Simulation summary

Zr₃GeO₈ (I4̄2m), shear strain of +2.25% between the [001] and [110] directions
functional: DFT-PBEsol
theoretical direct gap E_g,dir: 4.202 eV